Simulation summary

trigonal SrCu2ThTe4 in P-3m1
functional: HSEsol
computed electronic band gap: 0.08 eV

tetragonal NaLiAl2Te4 in I4
functional: HSEsol
computed electronic band gap: 1.95 eV

Cs4Ag3InTe4Cl2 in C222
functional: HSE06 hybrid DFT
computed electronic band gap: 1.68 eV

rhombohedral SrHgO2 in R-3m, start: HSE06
functional: GW (G₀W₀@HSE06)
computed electronic band gap: 4.99 eV

orthorhombic Ba3PtSn in Pnma
functional: HSE06 hybrid DFT
computed electronic band gap: 0.29 eV

Cu2TiCl6 in R-3
functional: HSE06 hybrid DFT
computed electronic band gap: 2.03 eV

orthorhombic OsSi3P3H in Cmc21
functional: r2SCAN meta-GGA
computed electronic band gap: 1.81 eV

monoclinic Cs2SrCaBi2 in P21/m
functional: r²SCAN+rVV10
computed electronic band gap: 1.58 eV

orthorhombic BaSiH2 in Pnma
functional: HSE06 hybrid DFT
computed electronic band gap: 0.46 eV

rhombohedral CaThSi2Se6 in R3
functional: rev-vdW-DF2
computed electronic band gap: 1.55 eV

orthorhombic CsKO2 in Pmn21
functional: r2SCAN meta-GGA
computed electronic band gap: 2.19 eV

orthorhombic KNa2AuO2 in Pnnm
functional: DD-r²SCANH with spin-orbit coupling
computed electronic band gap: 4.83 eV

Lu4O5F2 in R-3m
functional: HSE06 hybrid DFT
computed electronic band gap: 6.06 eV

Na2WO4 in Fd-3m
functional: r2SCAN meta-GGA
computed electronic band gap: 5.71 eV

tetragonal AuGaTe2 in I-42d
functional: HSE06 hybrid DFT
computed electronic band gap: 0.28 eV

tetragonal GdRhS2 in P4/mmm
functional: DFT (PBE)
computed electronic band gap: 0.00 eV